First-principles data

orthorhombic La<sub>2</sub>AgIn (space group Pmm2)
functional: r2SCAN meta-GGA
mean Bader charge on lanthanum atoms: 1.18 e
mean Bader charge on silver atoms: -1.18 e
mean Bader charge on indium atoms: -1.19 e

trigonal RaBiPtO<sub>6</sub> (space group P312)
functional: r2SCAN meta-GGA
mean Bader charge on radium atoms: 1.75 e
mean Bader charge on bismuth atoms: 2.49 e
mean Bader charge on platinum atoms: 1.85 e
mean Bader charge on oxygen atoms: -1.02 e

tetragonal NaAg<sub>5</sub>Br<sub>8</sub> (space group I-4)
functional: r²SCAN+rVV10
mean Bader charge on sodium atoms: 0.87 e
mean Bader charge on silver atoms: 0.59 e
mean Bader charge on bromine atoms: -0.48 e

SrMg5Sn2 (space group Immm)
functional: r2SCAN meta-GGA
mean Bader charge on strontium atoms: 1.36 e
mean Bader charge on tin atoms: -3.12 e

monoclinic K<sub>3</sub>PuF<sub>6</sub> (space group P2<sub>1</sub>/c)
functional: r²SCAN+U
mean Bader charge on potassium atoms: 0.90 e
mean Bader charge on plutonium atoms: 2.27 e
mean Bader charge on fluorine atoms: -0.83 e

La2Pd3Zn4Sn (space group P-4m2)
functional: r2SCAN meta-GGA
mean Bader charge on lanthanum atoms: 1.58 e
mean Bader charge on palladium atoms: -0.97 e
mean Bader charge on zinc atoms: -0.01 e
mean Bader charge on tin atoms: -0.20 e

trigonal HfTiCSb (space group P-3m1)
functional: r2SCAN meta-GGA
mean Bader charge on hafnium atoms: 1.67 e
mean Bader charge on titanium atoms: 1.51 e
mean Bader charge on carbon atoms: -2.18 e
mean Bader charge on antimony atoms: -1.00 e

CaScBO4 (space group P21/m)
functional: r2SCAN meta-GGA
mean Bader charge on calcium atoms: 1.62 e
mean Bader charge on scandium atoms: 2.08 e
mean Bader charge on boron atoms: 2.41 e
mean Bader charge on oxygen atoms: -1.53 e

orthorhombic La<sub>3</sub>Au<sub>2</sub>Zn<sub>3</sub> (space group Cmcm)
functional: r2SCAN meta-GGA
mean Bader charge on lanthanum atoms: 1.42 e
mean Bader charge on gold atoms: -1.39 e
mean Bader charge on zinc atoms: -0.49 e

tetragonal Zr<sub>2</sub>PdGe<sub>2</sub> (space group P4/mbm)
functional: r2SCAN meta-GGA
mean Bader charge on zirconium atoms: 1.47 e
mean Bader charge on palladium atoms: -0.93 e
mean Bader charge on germanium atoms: -1.01 e

tetragonal LaZn<sub>2</sub>Al<sub>2</sub> (space group P4/nmm)
functional: r2SCAN meta-GGA
mean Bader charge on lanthanum atoms: 1.40 e
mean Bader charge on zinc atoms: -1.32 e
mean Bader charge on aluminum atoms: 0.61 e

rhombohedral Ca<sub>2</sub>Ag<sub>9</sub>In (space group R-3m)
functional: r2SCAN meta-GGA
mean Bader charge on calcium atoms: 1.38 e
mean Bader charge on silver atoms: -0.32 e
mean Bader charge on indium atoms: 0.14 e

monoclinic Mg<sub>2</sub>Ag<sub>3</sub>Ga<sub>8</sub> (space group C2/m)
functional: r2SCAN meta-GGA
mean Bader charge on magnesium atoms: 1.53 e
mean Bader charge on silver atoms: -0.27 e
mean Bader charge on gallium atoms: -0.28 e

rhombohedral Sc<sub>5</sub>Ti<sub>3</sub>N<sub>8</sub> (space group R-3m)
functional: r2SCAN meta-GGA
mean Bader charge on scandium atoms: 1.81 e
mean Bader charge on titanium atoms: 1.93 e
mean Bader charge on nitrogen atoms: -1.85 e

tetragonal La<sub>2</sub>EuSi<sub>2</sub> (space group P4/mbm)
functional: r2SCAN meta-GGA
mean Bader charge on lanthanum atoms: 1.17 e
mean Bader charge on europium atoms: 0.79 e
mean Bader charge on silicon atoms: -1.56 e

TiMoZn4 (space group F-43m)
functional: r2SCAN meta-GGA
mean Bader charge on titanium atoms: 1.30 e
mean Bader charge on molybdenum atoms: -0.09 e
mean Bader charge on zinc atoms: -0.30 e